InBNAs in R3m, (11-20) surface, 6.9 Å film by DFT (PBE) (remark: doubtful: it includes the strain energy of another functional's geometry) → surface energy γ 0.70 J/m^2
SnSi in Imm2 by MACE-MPA-0 (machine-learned potential) → V/N 28.9 Å^3/atom
Au, (111) film, about 7 Å thick, with Pt for the outermost Au by revPBE → average DOS within approximately ±0.2 eV of the Fermi level 1.310 states/eV per atom
cotunnite-type CaH2 in Pnma, (100) surface, 14.8 Å film by PBE+D3 (remark: doubtful: it includes the strain energy of another functional's geometry) → surface energy γ 0.77 J/m^2
Ag2Al3 in C2/m, monoclinic, (001) slab, 10.0-Å-thick slab by RPBE → vacuum work function 3.92 eV
ZnCdGeSiO6 in R3, Al substituting for Cd, 1 in 4 by r2SCAN meta-GGA → substitutional energy -1.33 eV
GeBi2Te4 in R-3m, sheet, 2 layers by vdW-DF-cx → energy of cleavage 0.35 J/m^2
Fe2PtNi in Pmmm, orthorhombic by EAM (force field) → V/N 11.8 Å^3/atom
Hf2ZrNb2S10, Sb_S center (site 6 of 10) in a sheet, 10% Sb doping by RPBE (remark: doubtful) → vacuum work function 5.24 eV
Hf2Zr2C3N in R-3m, rhombohedral, V_C^0 center (next to 3 Hf and 3 Zr), 32-site supercell by r2SCAN meta-GGA → avg. 1NN radial relaxation around the defect (+ outward, − inward) 0.066 Å, maximum displacement of a host atom from its unrelaxed position 0.080 Å
ordered In0.5Ga0.5AlO3 in Cm, monoclinic by DFT (PBEsol) → directionally averaged hole effective mass (harmonic mean) 2.634 m_e, ΔH_mix relative to GaAlO3 (Cm) and InAlO3 (Cm) -26.77 meV/atom
hcp Gd, (0001) slab, 5.8-Å-thick slab by r2SCAN meta-GGA → maximum spin magnetic moment on a single atom 7.193 μ_B
NbMnP in Pnma, (010) surface, 5.4 Å film by DFT (PBE) → surface energy γ 2.45 J/m^2
ilmenite NiTiO3 in R-3, rhombohedral, In_Ni center, on 1 of 8 sublattice sites by DFT (PBEsol) (remark: not the ground state) → length of lattice vector a 5.032 Å, length of lattice vector c 13.71 Å, doped-site bond distance d_avg, averaged over the 6 nearest neighbours 2.142 Å, change in average atomic volume 2.365 %
ordered SnS1.5Se0.5 in Cm, monoclinic, two-dimensional crystal, 2 layers thick by r2SCAN+rVV10 (remark: doubtful) → conduction band minimum below the vacuum level 5.13 eV
TiSnSe4 in C2/m, monoclinic, two-dimensional crystal, number of layers: 1 by DFT-LDA → vacuum work function 5.91 eV